| Compound | Symmetry | Case | Method | Remark | Surface energy relative to the bulk and H2 molecules [J/m²] |
|---|---|---|---|---|---|
| Si3Ge2Sn | P3m1 | (11-20) surface, 8.1 Å film, hydrogen-capped | RPBE | doubtful: it includes the strain energy of another functional's geometry | 0.008 |
| zinc-blende SnGe | - | (110) surface, film thickness: 6.5 Å, termination: H | DFT-LDA | - | 0.260 |